{"compound": "MnSb4SeS6", "space_group": "C2/m", "method": "r²SCAN+rVV10", "C11 [GPa]": 68.2, "C12 [GPa]": 31.5, "C13 [GPa]": 13.7, "C22 [GPa]": 97.4, "C23 [GPa]": 15.3, "C33 [GPa]": 36.5}